Ba2NF (R-3m); DFT (r2SCAN); slope of Eg versus pressure: -45.2 meV/GPa; theoretical volume deformation potential of the band gap aV: 2.34 eV; theoretical volume deformation potential of the minimum direct band gap: 2.34 eV; bulk modulus B: 51.8 GPa
HgCr2O7 (P32); r2SCAN+rVV10; slope of Eg versus pressure: -63.5 meV/GPa; theoretical volume deformation potential of the band gap aV: 2.09 eV; theoretical volume deformation potential of the minimum direct band gap: 1.12 eV; bulk modulus B: 33.0 GPa
tetragonal Li2O9S2V (I4cm, no. 108); r2SCAN+U; slope of Eg versus pressure: -19.3 meV/GPa; theoretical volume deformation potential of the band gap aV: 0.73 eV; theoretical volume deformation potential of the minimum direct band gap: 0.72 eV; normalized volume derivative of the magnetic moment, (V/M)(dM/dV): 0.10; bulk modulus B: 38.0 GPa
rhombohedral Ru3Sn2Ta2 (R3m, no. 160); DFT (r2SCAN); slope of Eg versus pressure: -2.3 meV/GPa; theoretical volume deformation potential of the band gap aV: 0.49 eV; theoretical volume deformation potential of the minimum direct band gap: -1.50 eV; bulk modulus B: 215 GPa